DFT results

- Cs5SiP3 in Pnma: r2SCAN+rVV10 m_h* (∥ b) 1.8 m_0, hole effective mass along a 3.0 m_0, effective mass of holes in the c direction 7.1 m_0
- ordered LiIn₀.₅Al₀.₅F₃ in Imm2, #44: r2SCAN meta-GGA hole effective mass along a 1.4 m_0, m_h* (∥ b) 1.5 m_0, effective mass of holes in the c direction 16 m_0
- Tl₃VF₆ in R3̄m, #166: r2SCAN+U hole eff. mass (ab plane) 12 m_0
- NdNiB₅O₁₀ in P2₁/c, #14: r2SCAN+U m_h* (∥ b) 5.8 m_0, effective mass of holes at 7° to the ab-plane normal 13 m_0, hole eff. mass (7° from a) 22 m_0
- AgCoIO₆ in C2, #5: r2SCAN meta-GGA effective mass of holes at 8° to the c-axis 3.7 m_0, m_h* (∥ b) 5.5 m_0, effective hole mass along a direction tilted 8° from the normal to the b–c plane 9.6 m_0
- Tl₂HfTe₃O₁₂ in R3̄m, #166: r2SCAN meta-GGA hole eff. mass (ab plane) 6.5 m_0, effective mass of holes in the c direction 1.6 m_0
- Na₃Cr₃SiS₈ in R3̄m, #166: r2SCAN meta-GGA hole eff. mass (ab plane) 1.8 m_0, effective mass of holes in the c direction 35 m_0
- Cs₂Mo₃O₉(SeO₃) in P6₃, #173: r2SCAN meta-GGA hole eff. mass (ab plane) 42 m_0, effective mass of holes in the c direction 19 m_0
- C4H4N4Cl2 in P21/c: r2SCAN+rVV10 hole eff. mass (8° from a) 2.8 m_0, effective mass of holes at 8° to the ab-plane normal 14 m_0, m_h* (∥ b) 46 m_0
- RbNa₆BiO₆ in R3̄m, #166: r2SCAN meta-GGA hole eff. mass (ab plane) 6.8 m_0, effective mass of holes in the c direction 16 m_0
- SrSn(PO4)2 in P-3: r2SCAN meta-GGA hole eff. mass (ab plane) 3.1 m_0, effective mass of holes in the c direction 2.1 m_0
- Mg₉Si₅ in R3̄c, #167: r2SCAN meta-GGA hole eff. mass (ab plane) 1.1 m_0, effective mass of holes in the c direction 0.11 m_0
- Na2CdMnBr6 in R3: r2SCAN+U+rVV10 hole eff. mass (ab plane) 1.7 m_0, effective mass of holes in the c direction 1.2 m_0
- Hg₂ReO₅(OH) in Cm, #8: r2SCAN+rVV10 effective mass of holes at 8° to the c-axis 1.7 m_0, m_h* (∥ b) 3.9 m_0, effective hole mass along a direction tilted 8° from the normal to the b–c plane 14 m_0
- NiTiO₃ in P1, #1: r2SCAN+U [11̄0] hole mass 2.4 m_0, hole mass along an axis tilted 4° from [110] 48 m_0
- Y₂OSeF₂ in P6₃/m, #176: r2SCAN meta-GGA hole eff. mass (ab plane) 19 m_0, effective mass of holes in the c direction 0.43 m_0